Simulation summary

pair of neutral Mg and Tl atoms in vacuum, lowest electronic state found, classical scattering, repulsive part of the potential, Tl projectile on a stationary Mg target, lab-frame energy by scalar-relativistic r²SCAN (remark: not checked against measurements) → Sn at 941 eV 727 eV Å², Sn at 2823 eV 1330 eV Å², Sn at 9409 eV 2260 eV Å², Sn at 28227 eV 3380 eV Å²
an isolated pair of neutral Be and Cl atoms, lowest electronic state found, classical scattering by the repulsive part of the potential, Be striking Cl at rest, by laboratory energy by scalar-relativistic r²SCAN (remark: not checked against measurements) → Sn at 125 eV 73.4 eV Å², Sn at 376 eV 102 eV Å², Sn at 1254 eV 132 eV Å², Sn at 3763 eV 134 eV Å²
pair of neutral Mg and Br atoms in vacuum, lowest electronic state found, classical scattering, repulsive part of the potential, Br projectile on a stationary Mg target, lab-frame energy by scalar-relativistic r²SCAN (remark: not checked against measurements) → Sn at 429 eV 513 eV Å²
pair of neutral Xe and Bi atoms in vacuum, lowest electronic state found, classical scattering, repulsive part of the potential, Bi projectile on a stationary Xe target, lab-frame energy by scalar-relativistic r²SCAN (remark: not checked against measurements) → Sn at 259 eV 818 eV Å², Sn at 778 eV 1550 eV Å², Sn at 2592 eV 2970 eV Å², Sn at 7775 eV 4920 eV Å²
pair of neutral Xe and Os atoms in vacuum, lowest electronic state found, classical scattering, repulsive part of the potential, Xe projectile on a stationary Os target, lab-frame energy by scalar-relativistic r²SCAN (remark: not checked against measurements) → Sn at 169 eV 475 eV Å², Sn at 507 eV 937 eV Å², Sn at 1690 eV 1800 eV Å², Sn at 5071 eV 3040 eV Å²
an isolated pair of neutral Sc and Fe atoms, lowest electronic state found, classical scattering by the repulsive part of the potential, Sc striking Fe at rest, by laboratory energy by scalar-relativistic r²SCAN (remark: not checked against measurements) → Sn at 181 eV 252 eV Å², Sn at 542 eV 475 eV Å², Sn at 1805 eV 878 eV Å², Sn at 5415 eV 1300 eV Å²
pair of neutral Sb and Bi atoms in vacuum, lowest electronic state found, classical scattering, repulsive part of the potential, Sb projectile on a stationary Bi target, lab-frame energy by scalar-relativistic r²SCAN (remark: not checked against measurements) → Sn at 158 eV 450 eV Å², Sn at 475 eV 890 eV Å², Sn at 1583 eV 1730 eV Å², Sn at 4748 eV 2890 eV Å²
pair of neutral Ar and Sb atoms in vacuum, lowest electronic state found, classical scattering, repulsive part of the potential, Ar projectile on a stationary Sb target, lab-frame energy by scalar-relativistic r²SCAN (remark: not checked against measurements) → Sn at 133 eV 233 eV Å², Sn at 398 eV 408 eV Å², Sn at 1328 eV 692 eV Å², Sn at 3984 eV 1010 eV Å²
pair of neutral H and Mg atoms in vacuum, lowest electronic state found, classical scattering, repulsive part of the potential, H projectile on a stationary Mg target, lab-frame energy by scalar-relativistic r²SCAN (remark: not checked against measurements) → Sn at 104 eV 4.47 eV Å², Sn at 312 eV 4.88 eV Å², Sn at 1041 eV 4.61 eV Å²
pair of neutral W and Pt atoms in vacuum, lowest electronic state found, classical scattering, repulsive part of the potential, Pt projectile on a stationary W target, lab-frame energy by scalar-relativistic r²SCAN (remark: not checked against measurements) → Sn at 206 eV 540 eV Å², Sn at 618 eV 1110 eV Å², Sn at 2061 eV 2260 eV Å², Sn at 6183 eV 4010 eV Å²
pair of neutral Ar and Ba atoms in vacuum, lowest electronic state found, classical scattering, repulsive part of the potential, Ba projectile on a stationary Ar target, lab-frame energy by scalar-relativistic r²SCAN (remark: not checked against measurements) → Sn at 444 eV 799 eV Å², Sn at 1331 eV 1380 eV Å², Sn at 4438 eV 2230 eV Å², Sn at 13313 eV 3260 eV Å²
an isolated pair of neutral Nb and Tl atoms, lowest electronic state found, classical scattering by the repulsive part of the potential, Nb striking Tl at rest, by laboratory energy by scalar-relativistic r²SCAN (remark: not checked against measurements) → Sn at 145 eV 352 eV Å², Sn at 436 eV 672 eV Å², Sn at 1455 eV 1290 eV Å², Sn at 4364 eV 2150 eV Å²
pair of neutral N and Kr atoms in vacuum, lowest electronic state found, classical scattering, repulsive part of the potential, N projectile on a stationary Kr target, lab-frame energy by scalar-relativistic r²SCAN (remark: not checked against measurements) → Sn at 117 eV 74.3 eV Å², Sn at 350 eV 130 eV Å², Sn at 1167 eV 197 eV Å², Sn at 3501 eV 258 eV Å²
pair of neutral Al and Cs atoms in vacuum, lowest electronic state found, classical scattering, repulsive part of the potential, Cs projectile on a stationary Al target, lab-frame energy by scalar-relativistic r²SCAN (remark: not checked against measurements) → Sn at 593 eV 763 eV Å², Sn at 1778 eV 1260 eV Å², Sn at 5926 eV 2070 eV Å², Sn at 17777 eV 2910 eV Å²
an isolated pair of neutral Ag and Os atoms, lowest electronic state found, classical scattering by the repulsive part of the potential, Ag striking Os at rest, by laboratory energy by scalar-relativistic r²SCAN (remark: not checked against measurements) → Sn at 157 eV 376 eV Å², Sn at 470 eV 743 eV Å², Sn at 1567 eV 1470 eV Å², Sn at 4701 eV 2500 eV Å²
pair of neutral B and Rh atoms in vacuum, lowest electronic state found, classical scattering, repulsive part of the potential, B projectile on a stationary Rh target, lab-frame energy by scalar-relativistic r²SCAN (remark: not checked against measurements) → Sn at 111 eV 42.8 eV Å², Sn at 332 eV 76.5 eV Å², Sn at 1105 eV 118 eV Å², Sn at 3315 eV 153 eV Å²
pair of neutral N and Cl atoms in vacuum, lowest electronic state found, classical scattering, repulsive part of the potential, N projectile on a stationary Cl target, lab-frame energy by scalar-relativistic r²SCAN (remark: not checked against measurements) → Sn at 140 eV 114 eV Å², Sn at 419 eV 194 eV Å², Sn at 1395 eV 263 eV Å², Sn at 4185 eV 309 eV Å²
pair of neutral Ru and In atoms in vacuum, lowest electronic state found, classical scattering, repulsive part of the potential, In projectile on a stationary Ru target, lab-frame energy by scalar-relativistic r²SCAN (remark: not checked against measurements) → Sn at 214 eV 553 eV Å², Sn at 641 eV 1060 eV Å², Sn at 2136 eV 1980 eV Å², Sn at 6408 eV 3280 eV Å²
pair of neutral Ne and Rh atoms in vacuum, lowest electronic state found, classical scattering, repulsive part of the potential, Ne projectile on a stationary Rh target, lab-frame energy by scalar-relativistic r²SCAN (remark: not checked against measurements) → Sn at 120 eV 103 eV Å², Sn at 359 eV 181 eV Å², Sn at 1196 eV 304 eV Å², Sn at 3588 eV 429 eV Å²
pair of neutral Ar and Br atoms in vacuum, lowest electronic state found, classical scattering, repulsive part of the potential, Br projectile on a stationary Ar target, lab-frame energy by scalar-relativistic r²SCAN (remark: not checked against measurements) → Sn at 300 eV 545 eV Å², Sn at 900 eV 956 eV Å², Sn at 3000 eV 1520 eV Å², Sn at 9001 eV 2200 eV Å²
pair of neutral O and Hf atoms in vacuum, lowest electronic state found, classical scattering, repulsive part of the potential, O projectile on a stationary Hf target, lab-frame energy by scalar-relativistic r²SCAN (remark: not checked against measurements) → Sn at 109 eV 44.3 eV Å², Sn at 327 eV 84.0 eV Å², Sn at 1090 eV 148 eV Å², Sn at 3269 eV 216 eV Å²
an isolated pair of neutral Cs and Re atoms, lowest electronic state found, classical scattering by the repulsive part of the potential, Re striking Cs at rest, by laboratory energy by scalar-relativistic r²SCAN (remark: not checked against measurements) → Sn at 240 eV 680 eV Å², Sn at 720 eV 1330 eV Å², Sn at 2401 eV 2560 eV Å², Sn at 7203 eV 4320 eV Å²
pair of neutral N and Re atoms in vacuum, lowest electronic state found, classical scattering, repulsive part of the potential, N projectile on a stationary Re target, lab-frame energy by scalar-relativistic r²SCAN (remark: not checked against measurements) → Sn at 108 eV 36.8 eV Å², Sn at 323 eV 69.7 eV Å², Sn at 1075 eV 121 eV Å², Sn at 3226 eV 173 eV Å²
an isolated pair of neutral N and Lu atoms, lowest electronic state found, classical scattering by the repulsive part of the potential, Lu striking N at rest, by laboratory energy by scalar-relativistic r²SCAN (remark: not checked against measurements) → Sn at 1349 eV 480 eV Å², Sn at 4047 eV 899 eV Å², Sn at 13491 eV 1540 eV Å², Sn at 40474 eV 2210 eV Å²
pair of neutral Se and Sb atoms in vacuum, lowest electronic state found, classical scattering, repulsive part of the potential, Se projectile on a stationary Sb target, lab-frame energy by scalar-relativistic r²SCAN (remark: not checked against measurements) → Sn at 165 eV 387 eV Å², Sn at 495 eV 731 eV Å², Sn at 1649 eV 1360 eV Å², Sn at 4946 eV 2130 eV Å²
an isolated pair of neutral Cl and Cu atoms, lowest electronic state found, classical scattering by the repulsive part of the potential, Cu striking Cl at rest, by laboratory energy by scalar-relativistic r²SCAN (remark: not checked against measurements) → Sn at 279 eV 381 eV Å², Sn at 838 eV 692 eV Å², Sn at 2793 eV 1240 eV Å², Sn at 8378 eV 1770 eV Å²
pair of neutral Pd and W atoms in vacuum, lowest electronic state found, classical scattering, repulsive part of the potential, Pd projectile on a stationary W target, lab-frame energy by scalar-relativistic r²SCAN (remark: not checked against measurements) → Sn at 158 eV 359 eV Å², Sn at 474 eV 725 eV Å², Sn at 1579 eV 1440 eV Å², Sn at 4737 eV 2460 eV Å²
pair of neutral Ne and Co atoms in vacuum, lowest electronic state found, classical scattering, repulsive part of the potential, Co projectile on a stationary Ne target, lab-frame energy by scalar-relativistic r²SCAN (remark: not checked against measurements) → Sn at 392 eV 375 eV Å², Sn at 1176 eV 627 eV Å², Sn at 3920 eV 995 eV Å², Sn at 11761 eV 1380 eV Å²
pair of neutral Rh and Pb atoms in vacuum, lowest electronic state found, classical scattering, repulsive part of the potential, Rh projectile on a stationary Pb target, lab-frame energy by scalar-relativistic r²SCAN (remark: not checked against measurements) → Sn at 150 eV 378 eV Å², Sn at 449 eV 744 eV Å², Sn at 1497 eV 1430 eV Å², Sn at 4490 eV 2410 eV Å²
pair of neutral B and Os atoms in vacuum, lowest electronic state found, classical scattering, repulsive part of the potential, B projectile on a stationary Os target, lab-frame energy by scalar-relativistic r²SCAN (remark: not checked against measurements) → Sn at 106 eV 26.8 eV Å², Sn at 317 eV 47.7 eV Å², Sn at 1057 eV 77.5 eV Å², Sn at 3170 eV 107 eV Å²
pair of neutral Co and In atoms in vacuum, lowest electronic state found, classical scattering, repulsive part of the potential, In projectile on a stationary Co target, lab-frame energy by scalar-relativistic r²SCAN (remark: not checked against measurements) → Sn at 295 eV 574 eV Å², Sn at 884 eV 1070 eV Å², Sn at 2948 eV 1920 eV Å², Sn at 8845 eV 3100 eV Å²
an isolated pair of neutral Cl and I atoms, lowest electronic state found, classical scattering by the repulsive part of the potential, I striking Cl at rest, by laboratory energy by scalar-relativistic r²SCAN (remark: not checked against measurements) → Sn at 458 eV 735 eV Å², Sn at 1374 eV 1320 eV Å², Sn at 4580 eV 2190 eV Å², Sn at 13739 eV 3150 eV Å²